Simulation summary

a single Cu adatom on two layers of pseudomorphic Nb on Mo(110) / r2SCAN+rVV10 (remark: not checked against measurements; the added element's arrangement is assumed) / hopping barrier along the easiest diffusion direction: 0.243 eV